Computed values

trigonal HfZrTiTe6 in P3m1
functional: SevenNet-0 (machine-learned potential)
remark: doubtful: it includes the strain energy of another functional's geometry
heat of formation: -0.82 eV atom⁻¹